DFT results

compound; case; functional; remark; result
H/Ge(001)-(2×1); reaction H* + H* → H2(g) (recombinative desorption) at the two atoms of one dimer (Ge-H and Ge-H), 2.56 nm² surface cell; r2SCAN+rVV10; this method missed its lab check on barriers; "reaction barrier 2.14 eV; reverse barrier height with respect to the products in their adsorbed state 0.79 eV"
monolayer MoS2, with one top S in 16 missing; etch step CHF3(g) → CHF2 (on 1 S) + F (on 2 Mo) (CHF3 breaking its C-F bond), 1.40 nm² surface cell; RPBE//r2SCAN+rVV10; "not checked against measurements; its electronic state is in doubt"; "E_a from the adsorbed state 2.00 eV; transition-state energy relative to the separated reactants 2.12 eV; E_TS − E_intermediate for the reverse step 0.43 eV; overall energy barrier (largest energy rise from any state to any later state) 2.12 eV"
Si(100)-(2×1), with one H on each dimer atom; etch step (*Si)2(*SiH)SiH + H2O(g) + NH3(g) → (*Si)2(*SiH)Si(OH) + H2(g) + NH3(g) (H2O replacing H, with NH3 as the proton's relay), 1.18 nm² cell; rev-vdW-DF2//r2SCAN+rVV10; "r2SCAN+rVV10 missed its lab check on barriers; the saddle may be that of another motion"; "E_a from the adsorbed state 0.64 eV; transition-state energy relative to the separated reactants 0.02 eV; energy barrier of the back reaction from the adsorbed products 0.95 eV; overall activation energy with desorption included, taken as the largest climb from any state to a later one 0.67 eV"
amorphous SiO2 with 4.1 × 10¹⁴ Si-CH3 groups/cm²; etch step (*O)3Si(CH3) + HCl(g) → (*O)3SiCl + CH4(g) (HCl replacing CH3), Si center with bond distances of 1.62, 1.64 and 1.67 Å to O and 1.85 Å to C before reaction, 1.85 Å bond cleaved, 1.45 nm² simulation cell; HSE06-D3(BJ)//r2SCAN+rVV10 with a CCSD(T) cluster correction; "r2SCAN+rVV10 missed its lab check on barriers; may include the release of crowding strain; one patch of a glass that a learned potential made; one site of one small amorphous model"; "E_a (from the adsorbed state) 2.23 eV; transition-state energy relative to the separated reactants 1.93 eV; energy barrier for the back reaction from the adsorbed product complex 3.19 eV"
clean W(110); "reaction MoCl5 → MoCl4* + Cl* at a full inhibitor layer of p-toluidine (bound by toluidine → C7H8N* + ½ H2; 2.0 per nm²), 1.48 nm² supercell"; optB88-vdW//r2SCAN+rVV10; "not checked against measurements; the adsorbed precursor is ionized, so this holds only at about one per cell; the inhibitors move aside, over an unknown barrier"; activation barrier relative to the adsorbed state 3.07 eV
clean Mo(110); "reaction OctPO3H2 → C8H18O3P* + H* (by C-H scission; OctPO3H2 = octylphosphonic acid), 1.54 nm² supercell"; r2SCAN+rVV10; "this method missed its lab check on barriers; crowded by its periodic images"; activation barrier relative to the adsorbed state 0.74 eV
β-Si3N4(0001) with mixed OH/NH termination (6.0 and 6.0 groups per nm², respectively); reaction O-H* + HfCp2Cl2 → O-Hf(C5H5)2Cl* + HCl (HfCp2Cl2 = dichlorobis(cyclopentadienyl)hafnium), 1.50 nm² supercell; rev-vdW-DF2//r2SCAN+rVV10; "r2SCAN+rVV10 missed its lab check on barriers; the saddle may be that of another motion; the slab has a lower form"; "activation barrier relative to the adsorbed state 0.87 eV; transition-state energy relative to the separated reactants 0.22 eV"
disordered RuO2 layer on Ru(0001), with 3.8 OH per nm² (a model of ruthenium's native oxide); reaction MoOCl4 → MoOCl3* + Cl*, 1.57 nm² cell; optB88-vdW//r2SCAN+rVV10; "r2SCAN+rVV10 missed its lab check on barriers; a lower path may exist; a structure isn't fully relaxed; includes a rearrangement of the surface; its electronic state is in doubt; one patch of a glass that a learned potential made"; activation barrier relative to the adsorbed state 0.85 eV
amorphous Si2N2O surface terminated with 1.7 NH2, 3.4 OH and 3.4 NH groups per nm²; reaction N-H* + SiHCl3 → N-SiHCl2* + HCl, 1.18 nm² supercell; ωB97M-V//r2SCAN+rVV10; "r2SCAN+rVV10 missed its lab check on barriers; includes a surface proton's move; its edge-sharing tetrahedra may be unusually reactive; one patch of a glass that a learned potential made; the slab has a lower form"; activation barrier relative to the adsorbed state 0.43 eV
α-AlF3(01-12) at its fivefold site; ligand transfer F* + Al(CH3)3 → CH3* + AlF(CH3)2, which hands CH3 to a top Al atom (originally bonded to 5 F), 1.92 nm² cell; HSE06-D3(BJ)//r2SCAN+rVV10; "r2SCAN+rVV10 missed its lab check on barriers; a lower path may exist; no saddle was found"; E_a from the adsorbed state 2.55 eV
fluorinated α-Al2O3(0001), with 15.3 bridging F per nm²; etch step *AlF3 + HF(g) → *AlF3-F + H (on 1 O) (HF splitting its H-F bond), 1.37 nm² surface cell; r2SCAN+rVV10; "not checked against measurements; a lower path may exist; a surface atom is also pulled from its site"; "E_a (from the adsorbed state) 3.82 eV; transition-state energy relative to the separated reactants 3.66 eV"
AlN(0001) fully covered by NH2 and NH3 in a 3:1 ratio, one per top Al site; reaction N-H* + Mo(NtBu)2(NMe2)2 → N-Mo(NtBu)2(NMe2)* + HNMe2 (Mo(NtBu)2(NMe2)2 = bis(tert-butylimido)bis(dimethylamido)molybdenum), 1.00 nm² supercell; rev-vdW-DF2//r2SCAN+rVV10; "r2SCAN+rVV10 missed its lab check on barriers; a lower path may exist; crowded by its periodic images; the polar slab has an unscreened field"; activation barrier relative to the adsorbed state 1.35 eV
GaAs(110), with one OH on each top Ga and one H on each top As; etch step *Ga + *OH + HBr(g) → *Ga-Br + H2O(g) (HBr turning OH into H2O), 1.35 nm² surface cell; rev-vdW-DF2//r2SCAN+rVV10; "not checked against measurements; a higher saddle may lie on the way; the saddle covers only a later part of the step; the surface is metastable, as it has a lower form"; "activation energy from the initial state 0.10 eV; transition-state energy relative to the separated reactants -0.89 eV; overall activation energy with desorption included, taken as the largest climb from any state to a later one 0.48 eV"
hydroxylated wurtzite ZnO(0001), with 5.6 bridging OH per nm²; reaction OH* + aniline → NHPh* + H2O (surface group's replacement), 1.08 nm² cell; r2SCAN+rVV10; "not checked against measurements; a more strongly bound state lies off this path; the polar slab has an unscreened field; the product isn't quite the equation's"; "E_a from the adsorbed state 0.24 eV; overall reaction barrier, maximum energy rise from any state to a subsequent state, including product desorption 1.60 eV"
hydroxylated bixbyite In2O3(111), with 3.4 bridging OH per nm²; reaction OH* + EtSH → SEt* + H2O (surface group's replacement), 1.78 nm² cell; r2SCAN+rVV10; "not checked against measurements; a barrierless path may exist; a higher saddle may lie on the way; the saddle covers only a later part of the step"; "activation energy from the start of the reaction path 0.26 eV; transition-state energy relative to the separated reactants -1.04 eV; reverse barrier height with respect to the products in their adsorbed state 0.45 eV; overall reaction barrier, maximum energy rise from any state to a subsequent state, including product desorption 0.80 eV"
clean Ru(0001); reaction Pt(MeCp)Me3 → Pt(MeCp)Me2* + Me* (dissociative adsorption), 1.01 nm² surface cell; r2SCAN+rVV10; "this method missed its lab check on barriers; a barrierless path may exist; a lower path may exist; the path was followed in a higher electronic state"; "E_a from the adsorbed state 0.36 eV; transition-state energy relative to the separated reactants -0.87 eV; backward reaction barrier 0.33 eV; overall activation energy, largest rise from any state to a later one 0.36 eV"
amorphous TiO2 with 4.1 OH/nm²; reaction RuCpEt(CO)2 → Ru(C5H5)Et(CO)* + CO (RuCpEt(CO)2 = dicarbonyl(cyclopentadienyl)(ethyl)ruthenium), 1.46 nm² supercell; rev-vdW-DF2//r2SCAN+rVV10; "r2SCAN+rVV10 missed its lab check on barriers; one patch of a glass that a learned potential made"; "activation barrier relative to the adsorbed state 2.06 eV; transition-state energy relative to the separated reactants 1.24 eV"
Ge-terminated Si(001)-(2×1), clean apart from the reaction site, with Ge as the top atomic layer; "reaction GaCH3* → Ga* + CH3* (decomposition of an adsorbed fragment; the group's CH3 moves to a surface Ge atom that is two bonds from its site) bridging the two atoms of one dimer (Ge and Ge), 2.36 nm² surface cell"; rev-vdW-DF2//r2SCAN+rVV10; "r2SCAN+rVV10 missed its lab check on barriers; the surface rearranged as it relaxed"; "activation energy from the start of the reaction path 0.81 eV; backward reaction barrier 1.52 eV"
otherwise H-terminated 4H-SiC(0001) with bilayer steps; "reaction SiCl3CH3(g) → SiCl2CH3* + Cl* (dissociative adsorption; SiCl2CH3 goes to the C atom and Cl to the Si atom) at an atom of a step's edge and the lower terrace's nearest (bare C and bare Si), 2.62 nm² surface cell"; rev-vdW-DF2//r2SCAN+rVV10; r2SCAN+rVV10 missed its lab check on barriers; "E_a from the adsorbed state 0.09 eV; transition-state energy relative to the separated reactants -0.50 eV; backward reaction barrier 1.79 eV; overall activation energy, largest rise from any state to a later one 0.09 eV"
a-MoO3 surface (4.1 OH nm⁻²) representing the native oxide of molybdenum; reaction O-H* + SiMe3(NMe2) → O-SiMe3* + HNMe2 (SiMe3(NMe2) = (dimethylamino)trimethylsilane), 1.46 nm² supercell; HSE06-D3(BJ)//r2SCAN+rVV10; "r2SCAN+rVV10 missed its lab check on barriers; a lower, reacted state exists; an electron probably moves on adsorption; from a constrained structure, not a true saddle; one patch of a glass that a learned potential made; the adsorbed molecule is an ion"; activation barrier relative to the adsorbed state 0.32 eV
OH-covered Cu2O(100) (5.6 bridging OH per nm²), a model for native Cu oxide; "reaction Ru(EtCp)(dmpd) → C14H19Ru* + H* (by C-H scission; Ru(EtCp)(dmpd) = (2,4-dimethylpentadienyl)(ethylcyclopentadienyl)ruthenium), 1.43 nm² supercell"; r2SCAN+rVV10; "this method missed its lab check on barriers; crowded by its periodic images"; activation barrier relative to the adsorbed state 1.58 eV
amorphous SiO2 network averaging 1/6 OH group per Si atom (model stoichiometry Si36O75H6); reaction Si-O + HCl → Si-Cl + H-O of one molecule with one Si-O bond, averaged over 3 representative bonds; PBE0-D3(BJ) on r2SCAN+rVV10 geometries; "barely checked against measurements; the glass is a bond-switching model; probably about 0.2 eV too low, to judge by coupled cluster on molecules; at some sites the attacked bond doesn't fully break"; activation energy relative to the molecule's lowest-energy state next to the bond 1.86 eV
hydroxylated m-HfO2(001) with 7.6 bridging OH groups per nm²; "reaction O-Hf(C5H5)(NMe2)2* + H2O → O-Hf(C5H5)(NMe2)(OH)* + HNMe2 (co-reactant's ligand exchange; following O-H* + HfCp(NMe2)3 → O-Hf(C5H5)(NMe2)2* + HNMe2; the grafted Hf is bonded to two O and one OH of the surface), 1.06 nm² surface cell"; r2SCAN+rVV10; "this method missed its lab check on barriers; a higher saddle may lie on the way; the barrier may be largely the molecule's release from another site"; "E_a from the adsorbed state 0.85 eV; transition-state energy relative to the separated reactants -0.13 eV; reverse barrier height with respect to the products in their adsorbed state 1.21 eV; overall reaction barrier, maximum energy rise from any state to a subsequent state, including product desorption 0.86 eV"
amorphous Ta2O5 with 4.7 OH per nm²; reaction OH* + Hacac → acac* + H2O (Hacac = acetylacetone (enol)), 1.27 nm² cell; optB88-vdW//r2SCAN+rVV10; "r2SCAN+rVV10 missed its lab check on barriers; one patch of a glass that a learned potential made; the slab has a lower form"; "activation barrier relative to the adsorbed state 0.33 eV; transition-state energy relative to the separated reactants -1.13 eV"